gaseous AlCpMe2 (name: (cyclopentadienyl)dimethylaluminium) was studied in PBE0-D3(BJ)//ωB97X-D3(BJ) (remark: not checked against measurements; the ion is at best metastable), where its adiabatic electron affinity (the anion is rearranged) equals 0.05 eV and its anion vertical detachment energy (the anion is rearranged) equals 1.14 eV.
gaseous MgCpH (name: (cyclopentadienyl)hydridomagnesium) was studied in CCSD(T)//ωB97X-D3(BJ) (remark: not checked against measurements; more diffuse functions might bind the anion more; the ion is at best metastable), where its adiabatic electron affinity equals -0.19 eV and its anion vertical detachment energy equals 0.24 eV.
Within CCSD(T)//ωB97X-D3(BJ), gaseous mmp (name: 1-methoxy-2-methyl-2-propoxyl radical) is found to have an adiabatic electron affinity of 2.05 eV.
gaseous Si2Cl6 (name: hexachlorodisilane (HCDS)) was studied in PBE0-D3(BJ)//ωB97X-D3(BJ) (remark: not checked against measurements), where its adiabatic electron affinity equals 1.33 eV and its anion vertical detachment energy equals 2.79 eV.